Computed values

compound; system; method; remark; result
formation of HCO* and OH* from HCOOH* on molybdenum (110) precovered with N(CH3)2 at an areal density of 4.5 × 10¹⁴ cm⁻²; 1.12 nm² cell; optB88-vdW//rev-vdW-DF2; "not checked against measurements; the layer rearranges into a higher form than its reference, and a lower one may exist"; energy of reaction with all species adsorbed separately -1.28 eV
Si0.5Ge0.5(100)-(2×1), with one F on each dimer atom; etch step (*Ge)(*Si)(*SiF)GeF + F2(g) → (*Si)(*SiF)GeF2 + *GeF (F2 breaking the Ge-Ge back bond), at the Ge that starts bonded to F at 1.75, Si at 2.40, Si at 2.47 and Ge at 2.43 Å, whose 2.43 Å bond breaks, 1.22 nm² cell; RPBE//r2SCAN+rVV10; "not checked against measurements; one random arrangement of the alloy"; reaction energy ΔE_r (product relative to isolated reactants) -4.72 eV
the reaction AlH(dmap)* → AlH* + dmap* on Al/Cu-terminated η2-CuAl(001) (axes b < c < a); dmap: 1-dimethylamino-2-propoxide; optB88-vdW//rev-vdW-DF2; this method puts whole depositions too far uphill; energy of reaction with all species adsorbed separately 0.32 eV
the reaction SiClN(CH3)2* → N(CH3)2* + SiCl* on Mo/Si-terminated tetragonal MoSi2(110); -; RPBE//rev-vdW-DF2; not checked against measurements; energy of reaction with all species adsorbed separately 0.22 eV
decomposition of surface-bound Rh(CH2CHCH2)3 to surface-bound Rh(CH2CHCH2)2(CH2CHCH) and hydrogen adatom on Rh(100); -; rev-vdW-DF2; "this method puts whole depositions too far uphill; a bond is so stretched that an adsorbate may be little more than its pieces"; energy of reaction with all species adsorbed separately -0.49 eV
reaction Hf(CH3)(Cp)* → Hf(CH3)* + (Cp)* on Si-terminated HfSi(210) (axes b < c < a); -; RPBE//rev-vdW-DF2; this method puts whole depositions too far uphill; energy of reaction with all species adsorbed separately 1.55 eV
*NiHCl → *NiCl + *H on Ni2Al3(10-11) (Al-terminated); -; r2SCAN+rVV10//rev-vdW-DF2; this method puts whole depositions too far uphill; energy of reaction with all species adsorbed separately 0.06 eV
the reaction HfH(NH)F* → HfHF* + NH* on Hf/N-terminated HfN(100); -; rev-vdW-DF2; this method puts whole depositions too far uphill; energy of reaction with all species adsorbed separately 1.84 eV